{"compound": "gas-phase reaction BH2(SiMe3) → BH2 + SiMe3", "method": "CCSD(T)//PBE0-D3(BJ)", "remark": "not checked against measurements", "bond dissociation enthalpy at 298 K [kJ/mol]": 360.5}
{"compound": "the gas-phase dissociation Al(SH)3⁻ → Al(SH)2 + SH⁻", "method": "ωB97M-V//ωB97X-D3(BJ)", "remark": "not checked against measurements", "dissociation energy at 0 K [eV]": 2.47}
{"compound": "CH2OH(ads) on CoSi(100) with Co/Si termination", "method": "r²SCAN+rVV10//rev-vdW-DF2", "remark": "the same calculation in rev-vdW-DF2 missed its lab check; the slab's lower magnetic state isn't used", "formation energy (against CH4(g), H2O(g) and H2(g)) [eV]": 0.90}
{"compound": "cubic Laves phase Al2Lu", "space_group": "Fd-3m", "system": "r2SCAN structure", "method": "r²SCAN + Boltzmann transport with a constant mean free path", "remark": "this method missed its lab check", "ordinary weak-field Hall coefficient at 295 K (negative if electron-like) [×10⁻¹⁰ m³/C]": 2.93}